With DFT-r2SCAN, we obtain for grossite (CaAl4O7) a lattice vibrational free energy at 50 K of 87 meV/atom, a lattice vibrational free energy at 100 K of 86 meV/atom, a lattice vibrational free energy at 200 K of 80 meV/atom, a lattice vibrational free energy at 298 K of 68 meV/atom, a lattice vibrational free energy at 600 K of -1 meV/atom and a lattice vibrational free energy at 1000 K of -145 meV/atom.

With DFT-r2SCAN, we obtain for PtSnSe (space group Pca21) (300 K) a κ_lat of 9.8 W/m-K, a kL (no isotope scattering) of 10 W/m-K, a phonon thermal conductivity for a grain size of 100 nm of 4.8 W/m-K, a phonon thermal diffusivity Dph of 5.2 mm²/s, a CV/V of 1.88 MJ/(m³ K) and a heat-capacity-weighted phonon–phonon linewidth in per cent of frequency of 0.44.

With HSE06+SOC, we obtain for CB electrons in Ag3PTe4 (space group Pmn21) a highest power factor normalised by the relaxation time at room temperature of 7.5 ×10¹⁰ W/(m K² s), a highest power factor normalised by the relaxation time at 600 K of 20 ×10¹⁰ W/(m K² s) and a highest power factor normalised by the relaxation time at 900 K of 28 ×10¹⁰ W/(m K² s).

With DFT-r2SCAN, we obtain for Ga2SiF6 (space group Pnnm) a Ga-projected ⟨ωph⟩ of 89 cm⁻¹, a Si-projected ⟨ωph⟩ of 547 cm⁻¹ and a F-projected ⟨ωph⟩ of 327 cm⁻¹.

With r²SCAN+SOC, we obtain for ordered In0.5Al0.5As (space group R3m) a Seebeck coefficient S (undoped, DOS scattering, 600 K) of -852 μV/K and a Seebeck coefficient S (undoped, DOS scattering, 900 K) of -568 μV/K.

When Mg2FeH6 (Fm-3m) is measured, the density is 2.72 g/cm³. With DFT-r2SCAN, we obtain for Mg2FeH6 (space group Fm-3m) a distance to the convex hull of 0.0 meV/atom, a cohesive energy per atom of 2.78 eV/atom and a ρ_calc of 2.85 g/cc.

With r²SCAN+rVV10 and HSE06, we obtain for C12H14CuN4O5 (space group C2) (remark: signs depend on the cell's orientation) a piezoelectric stress coefficient e34 of -0.03 C m⁻² and a piezoelectric stress coefficient e36 of 0.04 C m⁻².

Calculations on BiAlO3 (space group Pmc21) (300 K) with DFT-r2SCAN yield a lattice thermal conductivity along the a axis of 6.4 W/m-K, a lattice thermal conductivity along the b axis of 3.7 W/m-K and a lattice thermal conductivity κl in the c direction of 3.1 W/m-K.